Calculated properties

According to r2SCAN+rVV10, the band of the O-H stretch of weakly hydrogen-bonded OH bonded to Si (the lower in wavenumber of 2 such; 4 modes per cell) at the reacting site before the step O-H* + HfCp2Cl2 → O-Hf(C5H5)2Cl* + HCl on α-cristobalite SiO2(101) with 4.9 single silanols per nm² (1.6 nm² cell) has a mean length of the stretching bonds of 0.968 Å, a Cartesian force constant between the bond's two atoms (along the bond) of 47.1 eV/Å² and a hydrogen-bond length from H to O of 2.30 Å.